First-principles data

1. tetragonal MgSc2ZrN4 (I-42m): HSE06 calculated band gap 3.55 eV
2. trigonal Sc2O2S (P-3m1): RPA@r²SCAN energy of formation -3.36 eV/atom; vs lab value: Sc2O2S (hexagonal, P63/mmc): formation enthalpy = -1828 kJ/mol (298 K)
3. tetragonal BaCo2Si2 (I4/mmm): PET-OMat-S (machine-learned potential) elastic constant C44 52.35 GPa, Poisson's ratio (Hill average) 0.233, longitudinal speed of sound in a polycrystal 5.075 km/s, transverse speed of sound in a polycrystal 2.996 km/s, elastic Debye temperature 370.2 K
4. orthorhombic Cs2P2SO5 (Imm2), biaxially strained by -1% in the (001) plane: PBEsol energy relative to the unstrained cell 0.460 meV/atom, mean in-plane stress, positive in tension -0.318 GPa
5. tetragonal HfVGa (P4/nmm): HISS calculated band gap 0.00 eV
6. trigonal CdZn2S2Te (P3m1): PBEsol energy of formation -0.57 eV/atom
7. rhombohedral In2Al3As4Bi (R3m): PBEsol (remark: without LO-TO splitting) top optical phonon 352 cm-1
8. NbTiAl10 (P312): PBEsol phonon-limited resistivity at 300 K 64.9 μΩ cm
9. tetragonal Ru4PtAl5 (P4/mmm): r2SCAN volume 13.4 Å³/atom
10. trigonal Mg2SiO4 (P-3m1), biaxially strained by +1% in the (0001) plane: DD-RSH-CAM calculated smallest direct gap 9.084 eV; vs lab value: unstrained Mg2SiO4 (forsterite, Pnma): band gap = 7.8 eV
11. tetragonal GeNb2GaSb2 (P-4m2): PBEsol density of states within about 0.2 eV of the Fermi level 0.329 states/eV per atom, shear modulus (Hill average) 99.05 GPa, Young's modulus (Hill average) 239.3 GPa, elastic constant C11 227.7 GPa, elastic constant C12 94.54 GPa, elastic constant C13 79.59 GPa
12. rhombohedral SnSi7 (R3), biaxially strained by +3% in the (0001) plane: optPBE-vdW energy relative to the unstrained cell 15.17 meV/atom, mean in-plane stress, positive in tension 3.866 GPa
13. CaNiRuGe2 (I-4m2): LDA density of states within about 0.4 eV of the Fermi level 0.436 states/eV per atom
14. orthorhombic Ti2TaNbC4 (Pmm2): HSE06 energy of formation -0.92 eV/atom
15. tetragonal Ta5Fe (P4/mmm), biaxially strained by -2.4% in the (100) plane: HSEsol volume 16.3 Å³/atom
16. orthorhombic Cs4Ag2TaNbSe8 (F222): LDA mean electron mass 2.62 m_e